formula  space group  method  result
AsBiCa4N  I4mm  r²SCAN+rVV10  theoretical band gap 0.00 eV
Al2Mg3Y2  Cmmm  DFT (r2SCAN)  interband ε2 (0.5 eV) 53; interband ε2 (0.75 eV) 49; interband ε2 (1 eV) 55; interband ε2 (1.25 eV) 48; interband ε2 (1.5 eV) 35; interband ε2 (2 eV) 17
CuSe2Zn  Pmn21  DFT (r2SCAN)  states at the Fermi level 0.63 per eV per atom
CrF2MgO8P2V  P-1  r²SCAN+U  elastic constant (C44) 70.0 GPa; elastic constant (C55) 78.7 GPa; elastic constant (C66) 40.1 GPa; elastic constant (C14) -3.2 GPa; elastic constant (C15) -37.2 GPa; elastic constant (C16) -6.5 GPa